Formula & System & Method & Remark & RMS deviation of per-atom initial-state Al 2p shifts from their mean [eV] \\
\hline
Al2O3 on cation-terminated In0.5Ga0.5As(001) & mean line of the regular Al atoms inside the amorphous Al2O3 in a stack & PBEsol on HSE06 geometries & one small model of the interface; the alloy is an ordered stand-in; the frozen core made Al's shifts 12% off in test molecules & 0.31 \\
W(110)–amorphous Al$_{2}$O$_{3}$–W(110) junction with O added at an areal density of 6.2 nm⁻² & mean line of the regular Al atoms 3 to 5.5 Å from the metal in the amorphous Al2O3 in a stack & PBEsol on r2SCAN geometries & one small model of the interface; the stack has a lower, rebuilt form; the frozen core made Al's shifts 12% off in test molecules & 0.29 \\
Al$_{2}$O$_{3}$ on the In-terminated InAs(001) surface & mean line of the regular Al atoms inside the amorphous Al2O3 in a stack & PBEsol on HSE06 geometries & one small model of the interface; the frozen core made Al's shifts 12% off in test molecules & 0.33 \\
Al$_{0.25}$Ga$_{0.75}$As coherently grown on (001)-oriented GaAs & mean line of the regular Al atoms inside the Al0.25Ga0.75As in a stack & PBEsol on HSE06 geometries & one small model of the interface; the alloy is an ordered stand-in; the frozen core made Al's shifts 12% off in test molecules & 0.00 \\
Al$_{0.25}$Ga$_{0.75}$N with Si$_{3}$N$_{4}$ films on its polar faces & mean line of the regular Al atoms inside the Al0.25Ga0.75N in a stack & PBEsol on HSE06 geometries & one small model of the interface; the frozen core made Al's shifts 12% off in test molecules & 0.06 \\
a-Al$_{2}$O$_{3}$/ZnO(11-20) & mean line of the regular Al atoms inside the amorphous Al2O3 in a stack & PBEsol on HSE06 geometries & one small model of the interface; the frozen core made Al's shifts 12% off in test molecules & 0.32 \\
amorphous Al2O3 on β-Ga2O3(-201) & mean line of the regular Al atoms inside the amorphous Al2O3 in a stack & PBEsol on HSE06 geometries & one small model of the interface; the glass has partly ordered; the frozen core made Al's shifts 12% off in test molecules & 0.25 \\
Al$_{2}$O$_{3}$ (amorphous) between the (111) faces of two platinum electrodes & mean line of the regular Al atoms 3 to 5.5 Å from the metal in the amorphous Al2O3 in a stack & PBEsol on r2SCAN geometries & one small model of the interface; the frozen core made Al's shifts 12% off in test molecules & 0.40 \\